BP (F-43m) with Se on 3.12% of the P sites (1.3×10²¹ cm⁻³), periodic array of neutral dopants, at the undoped r2SCAN lattice, no spin-orbit coupling
functional: HSE06 on r2SCAN geometries
remark: this method missed its lab check
rigid-band electron optical effective mass of the undoped host at equal carrier density: 0.410 m₀
unscreened plasma energy Ep for an equal density of conduction electrons in the frozen band structure of the undoped crystal: 2.12 eV

diamond (Fd-3m structure) in which boron substitutes for 0.781% of the carbon atoms (1.4×10²¹ impurities per cubic centimeter), neutral dopants in a periodic supercell, undoped r2SCAN lattice parameters, without SOC
functional: TASK on r2SCAN geometries
remark: not checked against measurements
E_VBM − EF: 0.368 eV
height of the conduction-band minimum (CBM) above the Fermi energy: 4.570 eV

indium adatom on palladium (100)
functional: transition-state theory on RPBE with PBEsol's prefactor
remark: the same calculation in r2SCAN+rVV10 missed its lab check on barriers; the slab's magnetism may be an artefact
single-path hopping rate in the most favorable direction at 25 °C: 19000 s⁻¹
single-path hopping rate in the most favorable direction at 100 °C: 890000 s⁻¹
single-path hopping rate in the most favorable direction at 250 °C: 7e+07 s⁻¹
single-path hopping rate in the most favorable direction at 400 °C: 7.9e+08 s⁻¹

CCH2CH2C adsorbed on Ir(111) precovered with 3.9 N per nm², 1.03 nm² cell
functional: rev-vdW-DF2
Bader charge on the adsorbate (net): -0.40 e
change in work function due to adsorption: -0.80 eV
highest harmonic vibrational frequency of the adsorbate: 2989 cm-1

gas-phase abstraction Cu(hfac)(vtms) + H → Cu(Si(CH2)(CH3)2(CHCH2))(hfac) + H2, hfac: hexafluoroacetylacetonate, vtms: vinyltrimethylsilane, SiC5H12
functional: PBE0-D3(BJ)//ωB97X-D3(BJ)
remark: the same calculation in ωB97M-V missed its lab check on transition metals' reaction enthalpies
enthalpy change of the reaction at 298 K: -2.5 kJ mol⁻¹

lanthanum and tantalum co-doped Hf0.5Zr0.5O2, antipolar orthorhombic phase (Pbca), at 6.25% and 6.25% of cation sites, respectively, coherent with the (001) plane of the polar phase at +2% biaxial strain, in its own most stable orientation, one SQS supercell (Hf14Zr14La2Ta2O64)
functional: r2SCAN+rVV10
remark: not checked against measurements
energy relative to the polar o-phase (Pca2_1) film: -17.5 meV per formula unit

ferroelectric orthorhombic hafnium dioxide, P_{i} defect
functional: DD-RSH-CAM
remark: a lower state may be missing; the guest may have taken a host atom's site; this method missed its lab check
E(1-/3-) - E_VBM: 4.85 eV
E_CBM - E(1-/3-): 2.28 eV

Hf on Ga's site near the interface of amorphous HfO2 on amorphous InGaZnO4, 1.1 Å into the amorphous InGaZnO4 from interface 1, at a site bonded to 5 O, Fermi level at the VBM of amorphous InGaZnO4, against hcp Hf and α-Ga
functional: HISS
remark: one site in one model; a hybrid's energy for a metal is a doubtful reference; not checked against measurements
defect formation energy in charge state +1: -8.02 eV

interfacial N in the Cu(111)/TaN(111) coincidence cell (rocksalt TaN terminated by Ta), 1 solute per 0.72 nm², 13:9 surface unit cell match, twist angle 13.9°, TaN strain -2.3% and -2.3%
functional: DFT-r2SCAN
remark: this method missed its lab check; an idealized interface, with no sites tried inside the TaN; the partner has distorted; the conductor would break within itself first
ΔW_sep per solute atom (Rice-Wang), solute on the Cu fracture surface, negative for embrittlement: 2.13 eV
change in ideal work of separation per area, solute remaining on the Cu surface: 0.47 J/m^2

additional F atom in a-Hf41Si11N48, in one cell, at the highest saddle of the easiest endless path, with nearby atoms Si 1.79, Hf 2.09, N 2.66 Å away
functional: DFT-r2SCAN
remark: a learned potential made the glass; no mode is imaginary here, as the unstable one also moves the host
ω_min of the three F vibrational modes in the frozen-host approximation: 80 cm-1
second-highest of the three vibrational frequencies of F in the frozen host: 219 cm-1
vibrational frequency ν_max of F (highest of 3 modes, fixed host): 430 cm-1

additional F atom in a-Ru70Ta30, in one cell, at the highest saddle of the easiest endless path, with nearby atoms Ru 2.06, Ta 2.07, Ru 2.17, Ta 2.61 Å away, without zero-point energy
functional: PBEsol on rescaled r2SCAN geometries
remark: not checked against measurements; an unconverged hop may be higher; for H in metallic glasses such barriers are mostly above the measured ones; a learned potential made the glass
permeability activation energy EΦ per atom referenced to F2(g): -0.07 eV
activation energy of the diffusion coefficient: 1.75 eV

free-standing SnO2 in the rutile structure (P42/mnm, (110) slab, thickness = 6 cation layers), 2×1 lateral cell (43 Å²), no adsorbates, 1 substitutional Ge at Sn sites, dopants in the subsurface cation layer
functional: r2SCAN+rVV10
remark: not checked against measurements
average bond-vector distortion on doping, cation layer 1 counted from the dopant side: 0.04 Å
average bond-vector distortion on doping, cation layer 2 counted from the dopant side: 0.07 Å
average bond-vector distortion on doping, cation layer 3 counted from the dopant side: 0.05 Å
average bond-vector distortion on doping, cation layer 4 counted from the dopant side: 0.01 Å
average bond-vector distortion on doping, cation layer 5 counted from the dopant side: 0.01 Å
average bond-vector distortion on doping, cation layer 6 counted from the dopant side: 0.00 Å

MgZnO2 (Pmc21) with Ga on 6.25% of the Zn sites (1.3×10²¹ cm⁻³), ordered alloy, periodic array of neutral dopants, at the undoped r2SCAN lattice, no spin-orbit coupling
functional: DFT-r2SCAN
remark: not checked against measurements
relative band velocity at EF (doped/undoped, with the dopant-array band-folding correction): 1
spectral weight of the unfolded band at the Fermi surface: 98 %
projection of the band onto Ga atoms at the Fermi surface: 3.8 %
Fermi-surface band character from the original atom on the dopant site, before substitution: 1.9 %

aqueous In(OH)2(H2O)-AsH2 + HBr reaction (In–As cleavage, InAs cluster model), microsolvated by 3 additional H2O, c(preassociated etchant) = 1 mol/L, entering ligand first adds to the metal center
functional: ωB97M-V/SMD//B3LYP-D4
remark: this method missed its lab check; includes the metal's uptake of water; the metal may hold too few waters
ΔE_elec of the product complex vs. separated reactants: -76.9 kJ mol⁻¹

amorphous form of In2O3, In atom (bonded to 6 O; 3.95 Å from the defect) at an O vacancy holding one H (charge +1; as H on metal; the missing O was bonded to 4 In; nearest metals In at 2.0 Å, In at 2.3 Å, In at 2.4 Å, In at 2.8 Å and In at 4.0 Å)
functional: DFT-r2SCAN
remark: not checked against measurements; a learned potential made the glass; without the cell's charged background, about 0.2 eV higher per unit of positive charge; with the core hole its sign may differ
initial-state contribution to the In 1s binding energy shift from the average over In atoms in the defect-free film: -0.41 eV
In 1s binding energy shift in the initial-state approximation, relative to the same atom without the defect: 0.16 eV

gas-phase protolysis Cu(acac)2 + (CH3)3CNH2 → Cu((CH3)3CNH)(acac) + Hacac, Hacac: acetylacetone (enol), acac: acetylacetonate
functional: collision-limit rate theory on PBE0-D3(BJ)//ωB97X-D3(BJ)
remark: the same calculation in ωB97M-V missed its lab check on rates; no saddle was found, and the real rate may be far lower
upper bound on log10(k∞/cm³ molecule⁻¹ s⁻¹) at 100 °C: -20.5
upper bound on log10(k∞/cm³ molecule⁻¹ s⁻¹) at 200 °C: -17.9
upper bound on log10(k∞/cm³ molecule⁻¹ s⁻¹) at 300 °C: -16.2
upper bound on log10(k∞/cm³ molecule⁻¹ s⁻¹) at 400 °C: -15.1

indium monophosphide, Ga_{P} defect, +3 charge state, S = 1/2, symmetry close to Cs
functional: DFT-HSE06
remark: this charge is never the stable one
sum of Ga atomic spin populations: 0.28 electrons
sum of In atomic spin populations: 0.35 electrons
sum of P atomic spin populations: 0.36 electrons

the aqueous cleavage of the Si-H bond of Si(SiH3)(OH)2-H (a cluster model of silicon) by HF with H3O⁺, 3 further explicit waters, etchant at 1 mol/L, its parts already together, associative path
functional: LC-ωPBE-D3(BJ)/SMD//B3LYP-D4
remark: this method missed its lab check; the change with temperature is unreliable
log10 of the Eyring rate constant per bond (s⁻¹) at 80 °C and 1 M preassociated etchant: 0.6

Mo(PF3)6-then-SiH3N(CH3)2 thermal ALD of MoSi2 on Mo/Si-terminated tetragonal MoSi2 (110), doses: 10 Pa for 2 s then 100 Pa for 10 s, with 5 s purges
functional: a mean-field microkinetic model on RPBE//rev-vdW-DF2 (worse than guessing on published processes)
remark: this model missed its lab check; no growth of MoSi2, with solid C favoured; that may be false, as this functional puts deposition too far uphill
net Mo deposition per ALD cycle at 200 °C: 0.00 atoms/nm²
net Si deposition per ALD cycle at 200 °C: 0.00 atoms/nm²

the intermediate in the aqueous cleavage of the Si-O bond of SiF3-OSO2OH (a cluster model of SiO2 in sulfuric acid) by HF with H3O⁺, 3 further explicit waters, etchant at 1 mol/L, its parts already together, associative path; at this point: adduct
functional: ωB97M-V/SMD//B3LYP-D4
Wiberg index of the scissile Si–O bond to the leaving group: 0.46

O-site N near the a-HfO2/a-InGaZn4O7 interface, layer: amorphous InGaZn4O7, distance from interface 2: 4.0 Å, bonded atoms: 1 Ga + 2 Zn
functional: TASK
remark: one site in one model; not converged with the cell's size; the same calculation in HSE06 missed its lab check
effective electron correlation energy, U_eff, of the defect in charge state +2: 0.52 eV
effective electron correlation energy, U_eff, of the defect in charge state +1: -0.51 eV
effective electron correlation energy, U_eff, of the defect in charge state 0: 0.75 eV

breaking of the H–O bond of surface-bound OH, giving H* and O*, on Rh(111) predosed to 9.9 O per nm², lateral cell area: 1.01 nm²
functional: harmonic transition-state theory on RPBE//rev-vdW-DF2
remark: the layer rearranges into a higher form than its reference, and a lower one may exist; the search may have missed a lower arrangement of the layer
log10 of the reverse rate coefficient in s⁻¹ per surface site at 300 °C, for unit coverages of the reacting species: 7.2

tantalum disilicide (P6_222, No. 180), H interstitial migration
functional: r2SCAN+rVV10 on rescaled r2SCAN geometries
remark: not checked against measurements
classical energy barrier to three-dimensional migration (no ZPE): 0.55 eV
3D diffusion barrier with r2SCAN zero-point correction: 0.52 eV

gas-phase ligand exchange Al(CH3)2Cl + Si(CH3)3(N(CH3)2) → Al(N(CH3)2)(CH3)2 + SiCl(CH3)3
functional: ωB97M-V//ωB97X-D3(BJ)
remark: not checked against measurements
enthalpy change of the reaction at 298 K: 18.5 kJ mol⁻¹
ΔGr at 1 bar and 100 °C: 25.0 kJ mol⁻¹
ΔGr at 1 bar and 200 °C: 26.3 kJ mol⁻¹
ΔGr at 1 bar and 300 °C: 27.6 kJ mol⁻¹
ΔGr at 1 bar and 400 °C: 28.7 kJ mol⁻¹

*RuO3(OH) + *H → *RuO3 + *H2O on the mixed Al/Ru-terminated RuAl(110) surface
functional: harmonic transition-state theory on RPBE//rev-vdW-DF2
remark: the saddle is only one stage's, and another may be higher; DFT didn't follow the whole path
200 °C forward rate constant per site at unit coverages, log10(k/s⁻¹): -1.3
300 °C forward rate constant per site at unit coverages, log10(k/s⁻¹): 1.0
400 °C forward rate constant per site at unit coverages, log10(k/s⁻¹): 2.7
log10 of the reverse rate coefficient in s⁻¹ per surface site at 300 °C, for unit coverages of the reacting species: 3.5

aluminium arsenide, Ge_{Al} defect, total magnetization (μB): 0 for q = +1, 1 for q = 0
functional: HISS
generalised configuration coordinate offset ΔQ between the +1 and 0 charge states: 1.79 amu^½ Å
peak atomic displacement for the +1/0 charge-state pair: 0.09 Å

a Si vacancy with added 3 H near the interface of pseudomorphic Si0.75Ge0.25 on Si(001), 3.4 Å into the Si0.75Ge0.25 from interface 1
functional: DFT-HSE06
remark: one site in one model; a nearby site is lower; a lower state of another sort isn't counted; not checked against measurements
energy released on binding 3 free H atoms at constant charge 0: 8.77 eV
energy released on binding 3 free H atoms at constant charge -1: 8.73 eV
energy gained on binding 3 isolated hydrogen atoms, Fermi level at the VBM of Si0.75Ge0.25: 8.81 eV

otherwise clean Si(111)-2×2 with adatoms, reaction I* + H* → HI(g) (recombinative desorption) at an adatom and the nearest rest atom (Si-I and Ge-H), 1.54 nm² cell
functional: HSE06-D3(BJ)//r2SCAN+rVV10
remark: not checked against measurements
reaction energy ΔEr to the isolated products: 2.43 eV

PbTiO3 crystallized in a perovskite lattice, (111) film, 0% equibiaxial in-plane strain, Cm phase, pseudocubic axes labelled so that a ≤ b ≤ c
functional: DFT-PBEsol
remark: not checked against measurements; the cell is polar, so this may be a frozen ferroelectric's response
ionic dipole moment per unit volume from formal charges: 49.9 μC/cm2

tungsten adatom on niobium (100)
functional: r2SCAN+rVV10
energy change for site exchange with a surface atom: 0.155 eV

α-Al2O3 (R-3c), Pt on Al's site, net spin 1 μB at charge +2 and 0 μB at charge +1
functional: HISS
remark: this method missed its lab check
E(2+/1+) - E_VBM: 0.38 eV
E_CBM - E(2+/1+): 9.06 eV

the reaction MoH2(EtCp)2* → MoH2(cyclo[C(CHCH3)CHCHCHCH])(EtCp)* + H* on Mo(110) precovered with 9.1 H per nm², 1.75 nm² cell
functional: harmonic transition-state theory on RPBE//rev-vdW-DF2
remark: an adsorbate's ring lies on the surface, and has nearly left its metal; may be too fast, as any rise to the separated fragments isn't counted
log10 kf(200 °C) in s⁻¹: 4.1
log10 kf(300 °C) in s⁻¹: 5.5
log10 kf(400 °C) in s⁻¹: 6.6